am-InGaZnO4, O atom (bonded to 2 In and 1 Ga; 2.85 Å from the defect) at interstitial H (charge -1; as H on metal; nearest metals In at 1.9 Å, In at 2.2 Å, Ga at 2.6 Å, Ga at 2.6 Å and Zn at 2.8 Å) by LAK on r2SCAN geometries (remark: such values missed their lab check; a learned potential made the glass; usually not the lowest form at this charge) => C_Q(¹⁷O) 4.71 MHz
a-SiO2 with 4.1 OH/nm², reaction O-H* + Si(nPr)Cl3 → O-SiCl3* + C3H8 (first ligand exchange), 1.45 nm² cell by transition-state theory on rev-vdW-DF2//r2SCAN+rVV10 (remark: r2SCAN+rVV10 missed its lab check on barriers; one patch of a glass that a learned potential made) => log10 k (s⁻¹) for barrier crossing from the adsorbed state, 300 °C -5.1, log10 k (s⁻¹) for barrier crossing from the adsorbed state, 400 °C -2.5